Calculated properties

- hexagonal Ca3N [No. 193]: r2SCAN+rVV10 per-atom electron population of the occupied N(2p) states 4.9, centroid of the occupied N 2p PDOS (EF = 0) -2.58 eV
- tetragonal CoMnVTi [No. 99]: r2SCAN per-atom electron population of the occupied Co(3d) states 7.8, centroid of the occupied Co 3d PDOS (EF = 0) -2.51 eV
- hexagonal Ti5Si3B [No. 193]: r2SCAN per-atom electron population of the occupied Ti(3d) states 3.0, centroid of the occupied Ti 3d PDOS (EF = 0) -1.73 eV, per-atom electron population of the occupied Si(3p) states 3.1, centroid of the occupied Si 3p PDOS (EF = 0) -2.89 eV, per-atom electron population of the occupied B(2p) states 2.5, centroid of the occupied B 2p PDOS (EF = 0) -2.65 eV
- Li3Nb6O11 [P-3m1]: r2SCAN per-atom electron population of the occupied Nb(4d) states 3.2, centroid of the occupied Nb 4d PDOS (EF = 0) -3.94 eV, per-atom electron population of the occupied O(2p) states 4.9, centroid of the occupied O 2p PDOS (EF = 0) -4.98 eV
- monoclinic CsCl4F [No. 12]: r2SCAN+rVV10 per-atom electron population of the occupied Cs(5p) states 6.0, centroid of the occupied Cs 5p PDOS (E_VBM = 0) -5.88 eV, per-atom electron population of the occupied Cl(3p) states 4.9, centroid of the occupied Cl 3p PDOS (E_VBM = 0) -2.03 eV, per-atom electron population of the occupied F(2p) states 5.6, centroid of the occupied F 2p PDOS (E_VBM = 0) -1.50 eV
- Ca2RuIr3Ge4 [P-4m2]: r2SCAN per-atom electron population of the occupied Ge(4p) states 2.9, centroid of the occupied Ge 4p PDOS (EF = 0) -3.94 eV
- tetragonal MoV2Nb [No. 123]: r2SCAN per-atom electron population of the occupied Nb(4d) states 4.4, centroid of the occupied Nb 4d PDOS (EF = 0) -1.86 eV, per-atom electron population of the occupied V(3d) states 3.9, centroid of the occupied V 3d PDOS (EF = 0) -1.46 eV, per-atom electron population of the occupied Mo(4d) states 5.4, centroid of the occupied Mo 4d PDOS (EF = 0) -2.10 eV
- rhombohedral Zn15Ni2La2 [No. 166]: r2SCAN per-atom electron population of the occupied La(5d) states 3.2, centroid of the occupied La 5d PDOS (EF = 0) -2.02 eV, per-atom electron population of the occupied La(4f) states 0.2, centroid of the occupied La 4f PDOS (EF = 0) -1.57 eV, per-atom electron population of the occupied Ni(3d) states 9.0, centroid of the occupied Ni 3d PDOS (EF = 0) -1.41 eV